ZrGeO4 (space group Cmmm) by WC => ΔH_f -2.53 eV/atom
scandium aluminum tantalum oxide (ScAlTa2O8) (space group P2/m, #10) by r²SCAN => ΔH_f -3.28 eV/atom
Li2HgSiS3Te (space group Cm, #8) by PBEsol => ΔH_f -0.76 eV/atom
ScCu5 intermetallic (space group F-43m, #216) by r²SCAN => ΔH_f -0.17 eV/atom
Ti3NiCu8 intermetallic (space group P-3m1, #164) by r²SCAN => ΔH_f 0.03 eV/atom
SnPbGeTe3 (space group Cc) by r²SCAN => ΔH_f -0.25 eV/atom
silver silicide (Ag3Si) (space group Pmm2, #25) by r²SCAN => ΔH_f 0.23 eV/atom
As4Te5 (space group P2_1/m, #11) by PBEsol+D3(BJ) (remark: doubtful: it includes the strain energy of another functional's geometry) => ΔH_f 0.23 eV/atom